r2SCAN meta-GGA predicts that Gd3SbO3 in C2/m has a formation enthalpy of -3.0 eV/atom.
r2SCAN meta-GGA predicts that sodium metaborate in I-42d, No. 122 has a net magnetization of 0.0 μB/atom.